Computed values

| Formula | System | Theory | Remark | Initial-state O 1s core-level binding energy shift relative to the O average in the defect-free film [eV] | Initial-state oxygen 1s core-electron binding energy minus that of the same atom without the defect [eV] |
|---|---|---|---|---|---|
| low-density amorphous InGaZnO<sub>4</sub> (5.24 g/cm³) | O atom (bonded to 3 Zn; 2.96 Å from the defect) at an O vacancy holding one H (charge +1; as H on metal; the missing O was bonded to 1 In, 1 Ga and 1 Zn; nearest metals Zn at 1.8 Å, In at 2.0 Å, Ga at 2.8 Å, Zn at 3.0 Å and Zn at 3.3 Å) | r2SCAN | not checked against measurements; a learned potential made the glass; the structure isn't a minimum in HSE06; without the cell's charged background, about 0.2 eV higher per unit of positive charge; with the core hole its sign may differ | -0.45 | -0.02 |